Simulation summary

| formula | case | functional | remark | increase in s-electron count within the atomic sphere relative to the same atom without the defect |
|---|---|---|---|---|
| amorphous InGaZnO4 of low density (4.75 g/cm³) | In atom (with a share of the trapped electrons; neighbours O at 2.15, 2.27 and 2.28 Å; nearest metal In at 3.06 Å; 2.64 Å from the defect) at interstitial H (charge -1; as a hydroxyl; nearest metals Ga at 2.3 Å, Zn at 2.4 Å, In at 2.6 Å, Zn at 2.9 Å and In at 3.0 Å) | DFT-r2SCAN | a learned potential made the glass; metals trap two of the electrons, and in HSE06 such forms are almost never as stable as charge +1 | 0.22 |